rev-vdW-DF2 run on GeH4 adsorption complex on clean Pt(111), coverage 0.94 per nm², reacted: split into GeH (on Pt) and 3 × H (on Pt), 3 Ge-H bonds opened finished: shortest bond from adsorbate Ge to surface Pt = 2.40 Å